| Crystal | Symmetry | System | Functional | Remark | Result |
|---|---|---|---|---|---|
| Pt6AlGa | Fm-3m | 1 + 1 superlattice | PET-MAD-S 1.6 (machine-learned potential) | - | G_VRH 79.17 GPa; Young's modulus (Voigt–Reuss–Hill average) 211.5 GPa; Poisson's ratio (Hill) 0.336; longitudinal wave speed c_L in a polycrystal 4.255 km/s; transverse sound velocity v_t of the polycrystalline aggregate 2.115 km/s; Debye temperature from elastic constants 287.4 K |
| MnIrPt2 | P4/mmm, no. 123 | - | PBEsol+DMFT | not the ground state | largest long-lived d-shell local moment in the paramagnetic state 3.574 Bohr magnetons; maximum instantaneous local moment of a d shell 3.753 Bohr magnetons |